Relaxed structures from a DFT study of RuO4 adsorbed on bare β-Si3N4(0001)

They can include metastable forms and reference structures, such as a clean host or a free molecule. Learned potentials proposed many of the starting structures, and made any amorphous part.

A slab (H18N60O4RuSi45), relaxed in r2SCAN+rVV10 with the first 60 atoms held:
128
Lattice="13.1581 0 0 -6.5791 11.3953 0 0 0 24" pbc="T T F"
H 10.907 0.976 5
H 6.859 1.361 5
H 1.971 1.461 5
H 4.328 4.775 5
H 0.28 5.159 5
H 8.55 5.26 5
H -2.251 8.573 5
H 6.859 8.957 5
H 1.971 9.058 5
H 4.546 1.866 5.36
H -0.657 2.727 5.36
H 9.268 3.005 5.359
H -2.033 5.664 5.36
H 5.922 6.525 5.36
H 2.689 6.803 5.359
H 4.546 9.463 5.36
H -0.657 10.323 5.36
H -3.89 10.602 5.359
N 8.772 0 6.197
Si 10.487 0.212 6.197
Si 7.731 1.379 6.197
Si 1.52 2.207 6.197
N -0.203 2.392 6.197
N 4.609 2.426 6.197
N 8.752 2.779 6.197
N 2.193 3.798 6.197
Si 3.908 4.011 6.197
Si 1.152 5.177 6.197
Si 8.099 6.006 6.197
N -1.97 6.225 6.197
N 6.376 6.191 6.197
N 2.173 6.577 6.197
N -4.386 7.597 6.197
Si -2.672 7.809 6.197
Si 7.731 8.975 6.197
Si 1.52 9.804 6.197
N -0.203 9.989 6.197
N 4.609 10.023 6.197
N -4.406 10.375 6.197
N 4.386 0 7.649
N 10.985 1.02 7.649
N 1.97 1.372 7.649
N 6.782 1.406 7.649
Si 5.059 1.591 7.649
Si -1.152 2.42 7.649
Si 9.251 3.586 7.649
N -2.193 3.799 7.649
N 4.406 4.818 7.649
N 0.203 5.205 7.649
N 8.549 5.171 7.649
Si -1.52 5.389 7.649
Si 5.427 6.218 7.649
Si 2.672 7.384 7.649
N 4.386 7.597 7.649
N -2.173 8.617 7.649
N 1.97 8.969 7.649
N 6.782 9.003 7.649
Si 5.059 9.188 7.649
Si -1.152 10.017 7.649
Si -3.908 11.183 7.649
Si 10.487 0.189 9.063
Si 7.744 1.406 9.103
Si 1.505 2.193 9.083
N -0.216 2.336 9.106
N 8.764 2.793 9.082
N 2.202 3.786 9.122
Si 3.933 3.993 9.093
Si 1.178 5.192 9.062
Si 8.064 5.979 9.119
N -1.924 6.22 9.106
N 6.349 6.186 9.085
N 2.143 6.618 9.099
N 8.778 7.577 9.139
Si -2.655 7.783 9.083
Si 7.754 8.985 9.07
Si 1.467 9.807 9.074
N -0.26 9.959 9.132
N 4.66 10.035 9.098
N -4.408 10.408 9.114
N 2.183 11.388 9.114
N 4.66 2.414 9.152
N 10.91 1.026 10.538
N -2.148 3.805 10.506
N 4.331 4.899 10.499
N 0.249 5.132 10.527
Si 5.359 6.314 10.539
N 4.321 7.666 10.508
N 6.798 8.883 10.518
N 1.974 9.034 10.544
N 2.048 1.423 10.58
N 6.855 1.372 10.592
Si 5.138 1.575 10.65
Si -1.157 2.399 10.619
Si 9.306 3.58 10.569
N 8.508 5.133 10.583
Si -1.473 5.38 10.609
Si 2.633 7.426 10.608
N -2.274 8.59 10.586
Si 5.076 9.205 10.616
N 4.382 0.016 10.695
Si -1.191 9.977 10.681
Si -3.925 11.155 10.667
Si 1.347 2.408 11.772
Si 1.349 5.273 11.798
Si -2.77 7.48 11.811
Si 7.926 8.851 11.803
Si 1.324 9.948 11.815
Si 3.852 11.369 11.792
N 9.048 2.625 11.915
N 6.316 6.527 11.893
Si 7.888 1.442 12.02
N -0.235 2.397 12.018
N 4.807 2.665 12.032
Si 3.91 4.163 11.983
Si 7.8 5.82 12.021
N -1.888 6.157 12.027
N 2.199 6.614 12.017
N 4.696 10.025 12.021
N -4.425 10.24 11.986
N -0.256 9.938 12.068
N 2.196 3.829 12.234
N 8.739 7.4 12.31
N 2.212 11.336 12.262
O 7.432 4.471 12.999
O 4.731 4.876 13.19
O 6.984 1.767 13.306
Ru 5.94 3.367 13.456
O 5.475 3.047 15.008

A slab (H18N60O4RuSi45), relaxed in r2SCAN+rVV10 with the first 60 atoms held:
128
Lattice="13.1581 0 0 -6.5791 11.3953 0 0 0 24" pbc="T T F"
H 10.907 0.976 5
H 6.859 1.361 5
H 1.971 1.461 5
H 4.328 4.775 5
H 0.28 5.159 5
H 8.55 5.26 5
H -2.251 8.573 5
H 6.859 8.957 5
H 1.971 9.058 5
H 4.546 1.866 5.36
H -0.657 2.727 5.36
H 9.268 3.005 5.359
H -2.033 5.664 5.36
H 5.922 6.525 5.36
H 2.689 6.803 5.359
H 4.546 9.463 5.36
H -0.657 10.323 5.36
H -3.89 10.602 5.359
N 8.772 0 6.197
Si 10.487 0.212 6.197
Si 7.731 1.379 6.197
Si 1.52 2.207 6.197
N -0.203 2.392 6.197
N 4.609 2.426 6.197
N 8.752 2.779 6.197
N 2.193 3.798 6.197
Si 3.908 4.011 6.197
Si 1.152 5.177 6.197
Si 8.099 6.006 6.197
N -1.97 6.225 6.197
N 6.376 6.191 6.197
N 2.173 6.577 6.197
N -4.386 7.597 6.197
Si -2.672 7.809 6.197
Si 7.731 8.975 6.197
Si 1.52 9.804 6.197
N -0.203 9.989 6.197
N 4.609 10.023 6.197
N -4.406 10.375 6.197
N 4.386 0 7.649
N 10.985 1.02 7.649
N 1.97 1.372 7.649
N 6.782 1.406 7.649
Si 5.059 1.591 7.649
Si -1.152 2.42 7.649
Si 9.251 3.586 7.649
N -2.193 3.799 7.649
N 4.406 4.818 7.649
N 0.203 5.205 7.649
N 8.549 5.171 7.649
Si -1.52 5.389 7.649
Si 5.427 6.218 7.649
Si 2.672 7.384 7.649
N 4.386 7.597 7.649
N -2.173 8.617 7.649
N 1.97 8.969 7.649
N 6.782 9.003 7.649
Si 5.059 9.188 7.649
Si -1.152 10.017 7.649
Si -3.908 11.183 7.649
Si 1.493 9.834 9.05
N 8.769 0.022 9.119
Si 10.505 0.19 9.074
Si 7.726 1.411 9.083
Si 1.488 2.202 9.083
N -0.231 2.348 9.11
N 4.646 2.423 9.121
N 8.714 2.817 9.105
N 2.163 3.805 9.143
Si 3.897 3.997 9.077
Si 1.128 5.208 9.125
Si 8.082 6.001 9.074
N 6.363 6.138 9.096
N -1.961 6.207 9.078
N 2.194 6.578 9.092
N 8.768 7.6 9.123
Si -2.659 7.781 9.108
Si 7.764 9.018 9.076
N -0.234 9.955 9.147
N 4.664 10.027 9.103
N -4.406 10.447 9.137
Si 2.825 7.443 10.446
N 2.133 9.015 10.396
N 10.956 3.751 10.509
N 4.255 4.918 10.52
N 8.565 5.193 10.544
N 4.495 7.611 10.519
N 6.84 8.972 10.542
N 10.933 0.991 10.563
N 6.785 1.281 10.575
N 2.027 1.502 10.589
Si -1.168 2.393 10.63
Si 9.245 3.574 10.631
N 0.196 5.324 10.603
Si -1.583 5.356 10.582
Si 5.461 6.189 10.617
N -2.25 8.577 10.595
Si 5.133 9.201 10.61
Si -1.206 9.941 10.643
Si 5.046 1.61 10.668
Si -3.924 11.247 10.694
N -2.171 11.382 10.707
Si 7.988 1.334 11.771
Si 1.338 2.555 11.779
Si 3.767 3.91 11.793
Si 7.936 6.171 11.798
Si -5.213 9.09 11.822
Si 3.882 11.341 11.807
N -2.329 6.059 11.885
Si 1.65 9.593 11.889
N -0.242 2.461 12.024
N 4.511 2.501 11.997
N 8.824 2.68 11.999
N 6.346 6.107 12.026
N 2.263 6.883 12
Si -2.717 7.65 12.032
N -0.07 9.551 11.993
N 4.621 9.937 12.037
Si 1.066 5.586 12.08
N -4.433 10.462 12.078
N 2.192 11.242 12.249
N 2.102 4.07 12.269
N 8.694 7.63 12.279
O 1.974 8.121 12.824
O 0.068 6.318 13.162
O -1.97 8.207 13.366
Ru -0.084 8.229 13.43
O 0.258 8.988 14.868

A slab (H18N60O4RuSi45), relaxed in r2SCAN+rVV10 with the first 60 atoms held:
128
Lattice="13.1581 0 0 -6.5791 11.3953 0 0 0 24" pbc="T T F"
H 10.907 0.976 5
H 6.859 1.361 5
H 1.971 1.461 5
H 4.328 4.775 5
H 0.28 5.159 5
H 8.55 5.26 5
H -2.251 8.573 5
H 6.859 8.957 5
H 1.971 9.058 5
H 4.546 1.866 5.36
H -0.657 2.727 5.36
H 9.268 3.005 5.359
H -2.033 5.664 5.36
H 5.922 6.525 5.36
H 2.689 6.803 5.359
H 4.546 9.463 5.36
H -0.657 10.323 5.36
H -3.89 10.602 5.359
N 8.772 0 6.197
Si 10.487 0.212 6.197
Si 7.731 1.379 6.197
Si 1.52 2.207 6.197
N -0.203 2.392 6.197
N 4.609 2.426 6.197
N 8.752 2.779 6.197
N 2.193 3.798 6.197
Si 3.908 4.011 6.197
Si 1.152 5.177 6.197
Si 8.099 6.006 6.197
N -1.97 6.225 6.197
N 6.376 6.191 6.197
N 2.173 6.577 6.197
N -4.386 7.597 6.197
Si -2.672 7.809 6.197
Si 7.731 8.975 6.197
Si 1.52 9.804 6.197
N -0.203 9.989 6.197
N 4.609 10.023 6.197
N -4.406 10.375 6.197
N 4.386 0 7.649
N 10.985 1.02 7.649
N 1.97 1.372 7.649
N 6.782 1.406 7.649
Si 5.059 1.591 7.649
Si -1.152 2.42 7.649
Si 9.251 3.586 7.649
N -2.193 3.799 7.649
N 4.406 4.818 7.649
N 0.203 5.205 7.649
N 8.549 5.171 7.649
Si -1.52 5.389 7.649
Si 5.427 6.218 7.649
Si 2.672 7.384 7.649
N 4.386 7.597 7.649
N -2.173 8.617 7.649
N 1.97 8.969 7.649
N 6.782 9.003 7.649
Si 5.059 9.188 7.649
Si -1.152 10.017 7.649
Si -3.908 11.183 7.649
Si 10.484 0.195 9.068
Si 7.742 1.402 9.1
Si 1.506 2.193 9.084
N -0.216 2.329 9.108
N 8.763 2.792 9.079
N 2.2 3.788 9.123
Si 3.928 3.99 9.087
Si 1.175 5.194 9.064
Si 8.071 5.978 9.12
N -1.922 6.221 9.108
N 6.354 6.187 9.083
N 2.145 6.617 9.1
N 8.782 7.571 9.141
Si -2.652 7.784 9.084
Si 7.753 8.976 9.073
Si 1.466 9.806 9.075
N -0.261 9.961 9.133
N 4.67 10.044 9.104
N -4.415 10.407 9.118
N 2.181 11.387 9.116
N 4.661 2.416 9.153
Si 9.326 3.59 10.539
N -2.14 3.809 10.503
N 4.338 4.899 10.489
N 0.249 5.139 10.532
Si 5.342 6.32 10.504
N 4.318 7.671 10.503
N 6.797 8.842 10.526
N 1.973 9.03 10.543
N 10.878 1.048 10.552
N 2.059 1.432 10.578
N 6.853 1.382 10.59
Si 5.136 1.576 10.649
Si -1.153 2.403 10.624
N 8.498 5.122 10.593
Si -1.473 5.385 10.615
Si 2.631 7.427 10.608
N -2.276 8.596 10.584
Si 5.082 9.207 10.62
N 4.384 0.02 10.692
Si -1.191 9.978 10.684
Si -3.923 11.161 10.668
Si 1.351 2.407 11.773
Si 1.351 5.275 11.8
Si -2.775 7.486 11.806
Si 7.935 8.88 11.802
Si 1.322 9.94 11.813
Si 3.863 11.356 11.794
N 9.074 2.599 11.896
N 6.315 6.522 11.883
Si 7.872 1.411 12.016
N -0.229 2.398 12.022
N 4.813 2.676 12.042
Si 3.909 4.174 11.973
N -1.912 6.154 12.032
N 2.218 6.604 12.02
N 4.711 10.021 12.028
N -4.421 10.262 11.997
Si 7.829 5.806 12.052
N -0.255 9.955 12.072
N 2.202 3.83 12.24
N 8.725 7.409 12.304
N 2.217 11.33 12.261
O 7.483 4.516 13.059
O 4.783 4.916 13.135
O 7.01 1.801 13.297
Ru 5.927 3.383 13.474
O 5.431 3.052 15.002

A slab (H18N60O4RuSi45), relaxed in r2SCAN+rVV10 with the first 60 atoms held:
128
Lattice="13.1581 0 0 -6.5791 11.3953 0 0 0 24" pbc="T T F"
H 10.907 0.976 5
H 6.859 1.361 5
H 1.971 1.461 5
H 4.328 4.775 5
H 0.28 5.159 5
H 8.55 5.26 5
H -2.251 8.573 5
H 6.859 8.957 5
H 1.971 9.058 5
H 4.546 1.866 5.36
H -0.657 2.727 5.36
H 9.268 3.005 5.359
H -2.033 5.664 5.36
H 5.922 6.525 5.36
H 2.689 6.803 5.359
H 4.546 9.463 5.36
H -0.657 10.323 5.36
H -3.89 10.602 5.359
N 8.772 0 6.197
Si 10.487 0.212 6.197
Si 7.731 1.379 6.197
Si 1.52 2.207 6.197
N -0.203 2.392 6.197
N 4.609 2.426 6.197
N 8.752 2.779 6.197
N 2.193 3.798 6.197
Si 3.908 4.011 6.197
Si 1.152 5.177 6.197
Si 8.099 6.006 6.197
N -1.97 6.225 6.197
N 6.376 6.191 6.197
N 2.173 6.577 6.197
N -4.386 7.597 6.197
Si -2.672 7.809 6.197
Si 7.731 8.975 6.197
Si 1.52 9.804 6.197
N -0.203 9.989 6.197
N 4.609 10.023 6.197
N -4.406 10.375 6.197
N 4.386 0 7.649
N 10.985 1.02 7.649
N 1.97 1.372 7.649
N 6.782 1.406 7.649
Si 5.059 1.591 7.649
Si -1.152 2.42 7.649
Si 9.251 3.586 7.649
N -2.193 3.799 7.649
N 4.406 4.818 7.649
N 0.203 5.205 7.649
N 8.549 5.171 7.649
Si -1.52 5.389 7.649
Si 5.427 6.218 7.649
Si 2.672 7.384 7.649
N 4.386 7.597 7.649
N -2.173 8.617 7.649
N 1.97 8.969 7.649
N 6.782 9.003 7.649
Si 5.059 9.188 7.649
Si -1.152 10.017 7.649
Si -3.908 11.183 7.649
N 8.768 0.023 9.116
Si 10.502 0.189 9.074
Si 7.724 1.41 9.085
Si 1.487 2.2 9.084
N -0.233 2.347 9.111
N 4.647 2.422 9.12
N 8.708 2.825 9.11
N 2.162 3.801 9.138
Si 3.896 3.993 9.074
Si 1.134 5.206 9.119
Si 8.09 6.006 9.075
N 6.367 6.128 9.1
N -1.966 6.207 9.083
N 2.191 6.58 9.092
N -4.388 7.603 9.117
Si -2.66 7.789 9.108
Si 7.763 9.018 9.073
Si 1.492 9.832 9.054
N -0.236 9.953 9.143
N 4.662 10.027 9.102
N -4.408 10.445 9.135
N 2.131 9.021 10.403
N 10.956 3.747 10.52
N 4.248 4.912 10.516
Si 2.813 7.446 10.453
N 4.486 7.608 10.519
N 6.834 8.96 10.534
N 10.927 0.989 10.564
N 6.785 1.278 10.576
N 2.024 1.497 10.587
Si -1.167 2.382 10.634
Si 9.244 3.569 10.637
N 8.615 5.223 10.564
Si -1.564 5.335 10.557
N 0.196 5.311 10.593
Si 5.446 6.183 10.613
N -2.251 8.577 10.597
Si 5.127 9.197 10.608
Si -1.198 9.946 10.649
Si 5.046 1.605 10.668
Si -3.923 11.243 10.691
N -2.175 11.381 10.699
Si 7.989 1.327 11.774
Si 1.338 2.543 11.782
Si 3.766 3.903 11.791
Si 7.903 6.17 11.798
Si -5.228 9.089 11.816
Si 3.883 11.331 11.808
N -2.321 6.068 11.893
Si 1.625 9.59 11.899
N -0.242 2.452 12.027
N 4.514 2.497 11.996
N 8.81 2.684 12.002
N 6.32 6.082 12.029
N 2.237 6.873 11.988
N -0.083 9.585 11.993
N 4.643 9.94 12.039
Si 1.061 5.568 12.083
Si -2.735 7.707 12.055
N -4.435 10.451 12.07
N 2.101 4.058 12.264
N 8.677 7.619 12.262
N 2.198 11.24 12.252
O 1.957 8.119 12.828
O 0.003 6.234 13.14
Ru -0.099 8.178 13.375
O -2.036 8.277 13.374
O 0.211 8.774 14.906
